{"formula": "Si(001)/SiO₂ system", "case": "Si dangling bond (backed by three Si, a centre of the Pb family) near the interface, 0.9 Å into the Si from interface 1, total charge 0, reaction: Si-Cl + H2O → Si-OH + HCl", "xc": "HISS", "remark": "one path at one site in one model; the products have a lower arrangement; not checked against measurements", "energy of the final configuration relative to an isolated uncharged passivated centre and one H₂O molecule in vacuum [eV]": 1.58}